formula, space group, theory, B0 [GPa]
Na4CdO3, Imm2, r2SCAN+rVV10, 60